[r²SCAN] Ta5VW4 [P4/mmm]: average Bader volume of Ta = 15.5 Å³, average Bader volume of V = 13.0 Å³, average Bader volume of W = 19.0 Å³
[r2SCAN+U] CeCo2CmO6 [P21, No. 4]: average Bader volume of Ce = 14.9 Å³, average Bader volume of Co = 8.0 Å³, Bader basin volume averaged over Cm sites = 16.0 Å³, average Bader volume of O = 11.7 Å³
[r2SCAN+rVV10] C10H8Hg2N6S4 [C2/c, No. 15]: average Bader volume of Hg = 22.9 Å³, average Bader volume of C = 9.9 Å³, average Bader volume of N = 18.1 Å³, average Bader volume of H = 6.2 Å³, average Bader volume of S = 25.9 Å³
[r²SCAN] CaAu4Sn5 [Immm]: average Bader volume of Ca = 14.7 Å³, average Bader volume of Au = 29.4 Å³, average Bader volume of Sn = 25.3 Å³